First-principles data

HfIr2In (space group #139) | HISS | density of electronic states g(E) within roughly 0.2 eV on either side of the Fermi level: 0.171 states/eV per atom | mean Fermi speed: 11.27 10⁵ m/s
TiNb2CN2 (space group P3m1) | PBEsol | total magnetic moment per atom: 0.1 μB per atom